Computed values

* Fe3CoPt4 in P4/mmm, (110) surface, 5.7 Å film: r2SCAN meta-GGA net spin moment 1.69 μB per atom
* UBaTe4 in C2/m, No. 12: GGA-PBEsol (remark: doubtful: the k-mesh, or the interpolation on it, may be too coarse) net spin moment 0.33 μB per atom
* NpI3 in P63/m, No. 176: DFT-LDA (remark: not the ground state) net spin moment 1.00 μB per atom
* Al5CuMn4 in P4/mmm, No. 123, (110) surface plane, 3.9-Å-thick slab: HSE06 hybrid DFT net spin moment 1.48 μB per atom
* CuNi in C2/m, No. 12, (001) surface plane, 17.0-Å-thick slab: GGA-PBEsol (remark: doubtful) net spin moment 0.10 μB per atom
* Al3AgCo2 in P4/mmm, No. 123, (110) surface plane, 4.0-Å-thick slab: MS-PBEl net spin moment 0.37 μB per atom
* BaFeSi3 in I4mm, (100) surface, 10.6 Å film: HISS net spin moment 0.52 μB per atom
* Ti2TaO6 in P42/mnm, No. 136, (001) surface plane, 4.5-Å-thick slab: GGA-PBEsol net spin moment 0.11 μB per atom
* PdPtCo2 in P4/nmm, No. 129, (100) surface plane, 6.6-Å-thick slab: HSE06 hybrid DFT net spin moment 1.29 μB per atom
* Cr3Ca2O8 in C2/m, No. 12, (110) surface plane, 5.1-Å-thick slab: r2SCAN meta-GGA net spin moment 0.46 μB per atom
* Al3MnY3Si2 in P-62m, No. 189, (10-10) surface plane, 5.9-Å-thick slab: GGA-PBEsol (remark: not the ground state) net spin moment 0.32 μB per atom
* U2Ir2Sn in P4/mbm: r2SCAN meta-GGA net spin moment 0.77 μB per atom
* Zn2Au4FeMn in P4/mmm, No. 123: BEEF-vdW net spin moment 0.84 μB per atom
* TlRuF6 in R-3m, No. 166: r²SCAN+SOC net spin moment 0.37 μB per atom
* MnYCsBr6 in P312, No. 149, (11-20) surface plane, 7.0-Å-thick slab: r2SCAN meta-GGA net spin moment 0.56 μB per atom
* Ni2Co3Ir in P3m1, No. 156, (11-20) surface plane, 3.8-Å-thick slab: PBEsol+SOC net spin moment 1.27 μB per atom
* Ta5Mn4Fe in P4/mmm, (110) surface, 8.6 Å film: r2SCAN meta-GGA net spin moment 0.52 μB per atom
* Al4Ni2PtCo in P4mm, No. 99, (110) surface plane, 4.1-Å-thick slab: GGA-PBEsol net spin moment 0.12 μB per atom
* HoOH in F-43m, (110) surface, 3.7 Å film: HISS net spin moment 1.33 μB per atom
* CuNiCo2 in R3m, No. 160, (11-20) surface plane, 6.2-Å-thick slab: HSE06 hybrid DFT net spin moment 1.22 μB per atom
* Fe3W2P in P63/mmc, No. 194, (10-10) surface plane, 8.2-Å-thick slab: GGA-PBEsol net spin moment 0.45 μB per atom
* VTiPb3SrO8 in Amm2, No. 38: r²SCAN-L net spin moment 0.07 μB per atom
* Ga5CrTi6 in Immm, No. 71, (001) surface plane, 6.0-Å-thick slab: r2SCAN meta-GGA (remark: doubtful) net spin moment 0.18 μB per atom
* NiTiBaAs2 in I-4m2, No. 119, (100) surface plane, 8.0-Å-thick slab: PBEsol+SOC net spin moment 0.06 μB per atom